| formula | symmetry | method | result |
|---|---|---|---|
| Hf3ZnO | #63 | r2SCAN meta-GGA | theoretical density 12.72 g cm⁻³; ΔE vs. competing phases 30 meV per atom; cohesive energy per atom 5.97 eV per atom; Fermi-level density of states 0.50 per eV per atom |
| Mg2CdTeSe2 | #36 | r2SCAN+rVV10 | theoretical density 4.28 g cm⁻³; ΔE vs. competing phases 57 meV per atom; cohesive energy per atom 3.24 eV per atom |
| LaSbS3 | Pnma | r2SCAN+rVV10 | theoretical density 4.70 g cm⁻³; ΔE vs. competing phases 51 meV per atom; cohesive energy per atom 4.61 eV per atom |
| Mg3Ga2S6 | #166 | r2SCAN meta-GGA | theoretical density 3.06 g cm⁻³; ΔE vs. competing phases 5 meV per atom; cohesive energy per atom 3.89 eV per atom |